- O–Rb pair (neutral atoms, isolated), head-on impact, CM-frame energies, lowest electronic state obtained: scalar-relativistic r2SCAN (remark: not checked against measurements) distance of closest approach at 1 eV 1.557 Å, distance of closest approach at 3 eV 1.460 Å, distance of closest approach at 10 eV 1.273 Å, distance of closest approach at 30 eV 1.070 Å, distance of closest approach at 100 eV 0.846 Å, distance of closest approach at 300 eV 0.639 Å
- atomic O adsorbed on hydroxylated α-Al2O3(0001), with 5.1 terminal OH and 5.1 bridging OH per nm², surface coverage 0.73 /nm²: rev-vdW-DF2//r2SCAN+rVV10 (remark: not checked against measurements; a bond of the surface opens) E_ads (negative for stable adsorption) -2.26 eV, Ead referenced to 0.5 O2 0.82 eV
- an O vacancy near the interface of SiO2 on the polar faces of 4H-SiC, 5.2 Å into the amorphous SiO2 from interface 1, the Si face, (0001), of 4H-SiC against SiO2, total charge 0, reaction: Si-Si + H2O → Si-OH + H-Si: r²SCAN (remark: one path at one site in one model; not checked against measurements) forward activation energy 1.25 eV, Ea,rev 3.22 eV, reaction energy -1.97 eV
- InGaZnO4 (space group P2/m), interstitial Co, with its cations ordered, in the lowest form on its migration path: PBEsol (remark: a rival form or path lies close; not checked against measurements) relaxation volume in charge state +2 with the Fermi level at the valence band maximum 19.4 Å^3, relaxation volume in charge state +2 with the Fermi level at the conduction band minimum 26.0 Å^3